Calculated properties

Ta substituting for Cu at the (101)[010] symmetric tilt grain boundary in θ-CuAl2 (1.08 solute atoms per nm²) was studied in RPBE (remark: not checked against measurements; a lower structure of the clean boundary exists), where its segregation energy from the same sort of site in bulk CuAl2 (negative if bound) at the most stable site equals -0.41 eV.